{"compound": "TcTlCsFCl₅", "space_group": "Imm2", "method": "r2SCAN", "mean distance from Tl to its 12 nearest neighbours [Å]": 3.526}
{"compound": "TlAsP2Se6", "space_group": "P21", "method": "HSE06", "mean distance from Tl to its 12 nearest neighbours [Å]": 3.714}